Calculated properties

r²SCAN+rVV10 gives Mg:HfO2, monoclinic P21/c, with Mg on 3.12% of cation sites, compensating V_O on 1.56% and uncompensated V_O on 3.12% of O sites (stress-free, one quasi-random Hf31MgO61 cell) a mean Bader charge of Mg of 1.77 e, a mean Bader charge of Hf of 2.64 e and a mean Bader charge of O of -1.37 e.